Computed values

At the DFT-LDA level, the (11-20) surface plane of rhombohedral KAgF₆ in No. 166 (7.7 Å slab) shows a CBM depth below vacuum of 8.5 eV.
According to PBEsol+DMFT, a film, in (110) orientation, of HfTi₂Se (approximately 10 Å thick, indexed in the unit cell of the ordered structure) has a calculated bandgap energy of 0.0 eV.
At the DFT-LDA level, a neutral Sc vacancy (15-fold site) in Sc5As3 in P63/mcm (48-atom cell, Sc-rich) (remark: doubtful: it includes the strain energy of another functional's geometry) shows a formation energy of 2.6 eV.
According to TM, the (110) surface plane of monoclinic BaCa₄Te₅ in No. 12 (8.6 Å slab) has a CBM depth below vacuum of 2.9 eV.
At the r2SCAN meta-GGA level, a neutral Sc vacancy in ScZn2Ge in P4/mmm (32-atom cell) shows an electronic density of states near the Fermi level (within about 0.4 eV) of 0.299 states/eV per atom.
According to r2SCAN meta-GGA, a neutral Sb vacancy (site 4 of 4) in Ga2AsSb in P1 (48-atom cell, from the pure elements) (remark: doubtful) has a formation energy of 2.7 eV.
At the r2SCAN meta-GGA level, the (010) surface of HfZrGe2 in Pmc21 (5.3 Å film) shows a mean nearest-neighbour (NN) spacing of 2.648 Å, a distance between the top and bottom atomic planes of the slab of 4.551 Å and a smallest interatomic separation of 2.568 Å.
At the MS-B86bl level, Ir_{In} in cubic AuIn₂ in No. 225 (1 in every 16 substituted) (remark: doubtful) shows an electronic density of states near the Fermi level (within about 0.4 eV) of 0.396 states/eV per atom.
According to r2SCAN meta-GGA, Mo_{Mn} in full-Heusler MnCo₂Al (1 in every 8 substituted) has a ΔE_sub of -0.1 eV.
According to r2SCAN meta-GGA, monoclinic Zn₄Sn₃SiP₈ in No. 5 has a formation enthalpy of -0.3 eV/atom.
At the rev-vdW-DF2 level, the (110) surface plane of tetragonal Zr₂AsN in No. 123 (10.1 Å slab) shows a work function Φ of 4.0 eV.
According to EAM (force field), tetragonal MgZr₃Co₂ in No. 123 has a volume per atom of 18 Å³ per atom.
At the rVV10 level, a sheet of Hf2Pt3S7Se3 in Cm (2 layers) shows a cleavage energy of 0.4 J m-2.
At the r2SCAN meta-GGA level, neutral V_{B} in trigonal Al₂GaB₃N₆ in No. 157 (36 atoms/cell) (remark: doubtful: the moment doesn't fit the electron count, so bands are partly filled on this k-mesh) shows a total spin moment ms of the cell of 1.958 μ_B and a maximum atom-resolved spin moment of 0.423 μ_B.
According to SG4, monoclinic BeZn₃SeTe₃ in No. 8 has a formation enthalpy of -0.4 eV/atom.
At the r2SCAN+SOC level, the (11-20) surface plane of hexagonal CaYPt₄Sn₂ in No. 187 (6.8 Å slab) (remark: doubtful) shows an electronic density of states near the Fermi level (within about 0.2 eV) of 0.471 states/eV per atom.